{"formula": "P on Si's site with added H near the interface of nitrided SiO2 on the polar faces of 4H-SiC", "case": "5.8 Å into the 4H-SiC from interface 1, the Si face, (0001), of 4H-SiC against nitrided SiO2", "xc": "HSE06", "remark": "one site in one model; the passivant doesn't stay bonded at the defect; this method missed its lab check", "transition level above valence band of 4H-SiC (+2/0) [eV]": 1.36}